First-principles data

Calculations on tetragonal MgZrN2 (I41/amd, no. 141) with r2SCAN, averaged at 300 K yield a mean hole mass of 0.60 mₑ. Calculations on trigonal SiPCl (P3m1, no. 156) with r2SCAN+rVV10, averaged at 300 K yield a mean hole mass of 0.90 mₑ. With r2SCAN+rVV10, averaged at 300 K, we obtain for 2H-LiNbS2 a mean hole mass of 0.57 mₑ. Calculations on cubic Na2PtH6 (Fm-3m, no. 225) with r2SCAN, averaged at 300 K yield a mean hole mass of 1.17 mₑ. Calculations on orthorhombic K2AuBi (Cmcm, no. 63) with r2SCAN+rVV10, averaged at 300 K yield a mean hole mass of 1.47 mₑ. Calculations on ReAlSi (Ibam) with r2SCAN, averaged at 300 K yield a mean hole mass of 0.33 mₑ. With a calculation of effective masses (r2SCAN on HSE06's structure, without spin-orbit coupling), we obtain for rhombohedral SrCdSn2O6 (R3, no. 146) a mean hole mass of 4.47 mₑ, a density-of-states mass of the electrons of 0.25 mₑ, an electron mass in the lightest direction of 0.25 mₑ, an electron mass in the heaviest direction of 0.26 mₑ, an electrons' distance to the next band at their edge of 3.13 eV and a density-of-states mass of the holes of 7.03 mₑ. With r2SCAN, averaged at 300 K, we obtain for trigonal Sr3HgTa2O9 (P-3m1, no. 164) a mean hole mass of 0.96 mₑ. With r2SCAN, averaged at 300 K, we obtain for trigonal CaMn2Sb2 (P-3m1, no. 164) a mean hole mass of 0.42 mₑ. With r2SCAN+rVV10, averaged at 300 K, we obtain for rhombohedral HgTiO3 (R-3c, no. 167) a mean hole mass of 2.74 mₑ. Calculations on trigonal CsHgCl3 (P3221, no. 154) with r2SCAN+rVV10, averaged at 300 K yield a mean hole mass of 0.94 mₑ. Calculations on orthorhombic KLiO (Cmce, no. 64) with a calculation of effective masses (r2SCAN on HSE06's structure, without spin-orbit coupling) yield a mean hole mass of 3.82 mₑ, a density-of-states mass of the electrons of 0.48 mₑ, an electron mass in the lightest direction of 0.38 mₑ, an electron mass in the heaviest direction of 0.55 mₑ, an electrons' distance to the next band at their edge of 1.35 eV and a density-of-states mass of the holes of 15.74 mₑ. With r2SCAN, averaged at 300 K, we obtain for Li8PtO6 (R-3) a mean hole mass of 2.84 mₑ. With a calculation of effective masses (r2SCAN on HSE06's structure, without spin-orbit coupling), we obtain for K3OCl (Pm-3m) a mean hole mass of 1.87 mₑ, a density-of-states mass of the electrons of 0.45 mₑ, an electron mass in the lightest direction of 0.45 mₑ, an electron mass in the heaviest direction of 0.45 mₑ, an electrons' distance to the next band at their edge of 1.92 eV and a density-of-states mass of the holes of 5.95 mₑ. With r2SCAN+D4, averaged at 300 K, we obtain for monoclinic NbS2Cl2 (C2/m, no. 12) a mean hole mass of 2.55 mₑ. Calculations on Li2SnTeO6 (Pnn2) with r2SCAN, averaged at 300 K yield a mean hole mass of 2.84 mₑ.